Simulation summary

AlAsB2P2 [C2] by HSE06 -> smallest interatomic separation 1.992 angstrom
AgBi2FO3 [P21/m] by HSE06 -> smallest interatomic separation 2.108 angstrom
BiBrCaS2 [C2/m] by HSE06 -> smallest interatomic separation 2.571 angstrom
Cd3Mg2STe4 [Cm] by HSE06 -> smallest interatomic separation 2.540 angstrom
BiCuSe3Sr [P21/m] by HSE06 -> smallest interatomic separation 2.496 angstrom
PbSSnTe [P21/m] by HSE06 -> smallest interatomic separation 2.706 angstrom
IrO4Sr [C2/c] by r2SCAN -> smallest interatomic separation 1.870 angstrom
BrI2La [P21/m] by HSE06 -> smallest interatomic separation 3.087 angstrom